Within RPBE, Ag_4 cluster on the bare TiN(111) surface with Ti as the outermost layer (lowest form found, unreacted with the surface) (remark: the same calculation in r2SCAN+rVV10 missed its lab check; a larger cell may hold a lower, longer shape; the program warned about an electronic state; the slab's magnetism may be an artefact) is found to have an island binding energy per atom with respect to well-separated adatoms (> 0 if bound) of 0.02 eV, a single-atom removal energy, referenced to an isolated adatom on the surface of 0.00 eV, a per-atom energy with the bulk metal as zero of -0.50 eV, a cluster binding energy per atom with respect to atoms in vacuum (> 0 if bound) of 2.52 eV and a reaction energy for dissociation into adsorbed fragments of 2 and 2 atoms of -0.05 eV.